{"formula": "Ag2ZrTe3", "sg": "C2/m", "xc": "r2SCAN+rVV10", "ΔHf [eV/atom]": -0.6}
{"formula": "In2GeS4", "sg": "C2/m", "xc": "r²SCAN", "ΔHf [eV/atom]": -0.6}
{"formula": "NiPdTeO6", "sg": "P42nm", "xc": "r2SCAN+U", "ΔHf [eV/atom]": -1.0}
{"formula": "La3BiO7", "sg": "Cmcm", "xc": "HSE", "ΔHf [eV/atom]": -2.8}
{"formula": "SrLaFeO4", "sg": "I4mm", "xc": "HSE", "ΔHf [eV/atom]": -2.8}
{"formula": "NiZnAl4", "sg": "I4/mcm", "xc": "r²SCAN", "ΔHf [eV/atom]": -0.2}
{"formula": "Mg3Se2S", "sg": "P-3m1", "xc": "HSEsol", "ΔHf [eV/atom]": -1.5}
{"formula": "MgGaF5", "sg": "C2/c", "xc": "r²SCAN", "ΔHf [eV/atom]": -3.3}